Task: estimate the SCAN+rVV10 result for the (110) facet of monoclinic trivanadium tetrasulfide (space group C2/m, monoclinic) (15.3 Å film) (remark: not the ground state; doubtful).
Answer: magnetic moment per atom 0.43 Bohr magnetons per atom